Computed values

Crystal	Case	Theory	¹¹B quadrupolar coupling constant C_Q [MHz]	Local spin population from Voronoi analysis [electrons]
h-BN	complex formed by carbon on the boron site and carbon on the boron site, at the measured lattice, charge +1, spin 1/2, about C2v symmetry, nucleus: B with 3 N at 1.43 to 1.47 Å, 2.51 Å from the atom with the most spin, mean of 2 alike	r2SCAN on HSE06 geometries	3.53	0.020